Formula & Case & Theory & Remark & ¹⁷O Fermi contact term [MHz] & ¹⁷O dipolar hyperfine coupling T (A∥ = a_iso + 2T) [MHz] \\
\hline
monoclinic HfO2 & Si-for-Hf substitution paired with a W-for-Hf substitution, charge 0, spin 1, about C1 symmetry, nucleus: O with 1 Si at 1.70 Å, 1 W at 2.36 Å and 2 Hf at 2.42 to 2.77 Å, 2.36 Å from the atom with the most spin & r²SCAN on HSE06 geometries & in a test radical the isotropic part was over 25% off the all-electron value & -16.1 & -1.63 \\